We ran r²SCAN with half a core hole on an O atom (neighbours Ga at 1.84 Å (which has 4 O), Zn at 2.05 Å (4 O), Zn at 2.14 Å (4 O), Zn at 2.21 Å (5 O)) in amorphous InGaZnO4 of low density (5.53 g/cm³) (defect-free, quenched sample 5, 1 eV broadening, energy scale calibrated to ZnO's measured peak) (remark: such values missed their lab check; a learned potential made the glass) and found that its O K-edge absorption onset at a cross section of 0.25 Mb is 531.70 eV, its spectral centroid E_c of the oxygen K-edge absorption in the range 528 to 548 eV is 538.65 eV, its O K-edge XANES peak energy (peak 1 of 3) is 534.6 eV, its O K-edge absorption peak energy (2nd of 3 peaks) is 536.3 eV and its E_peak (O K-edge absorption, peak 3 of 3) is 538.8 eV.
We ran r²SCAN+rVV10 on the band of the Hf-Cl stretch of Cl bonded to Hf (the lower in wavenumber of 2 such; one mode per cell) at the reacting site after the step O-HfCl3* + H2O → O-HfCl2(OH)* + HCl (earlier: HfCl4 binds at O-H and loses Cl as HCl) on amorphous HfO2 with 6.7 OH/nm² (lateral cell size 1.2 nm²) (remark: one small patch, and a learned potential made the glass; the product may have lower forms) and found that its mean length of the bonds involved in the stretch is 2.427 Å and its longitudinal Cartesian force constant between the bonded atoms is 8.7 eV/Å².
We ran HSE06 on r²SCAN geometries on an O atom (bonded to 3 Ga at 1.83 to 1.90 Å) in amorphous indium gallium oxide with an atomic In:Ga ratio of 1:5 (defect-free, melt-quenched sample 7) (remark: such values missed their lab check; a learned potential made the glass) and found that its ¹⁷O QCC (C_Q) is 5.42 MHz.
When the ionization of [As(C3H3O4)(OH)2] in water to its conjugate base [As(C3H2O4)(OH)2]⁻ and H⁺ (ligand, in any protonation state: malonate) is calculated with r²SCAN-D4/SMD//B3LYP-D4 with no outer waters and a literature proton hydration energy (remark: the same calculation in ωB97M-V/SMD missed its lab check; the method's mean absolute error on like measurements is 4.0 log units), the −log₁₀ K_a (T = 25 °C) is 6.6.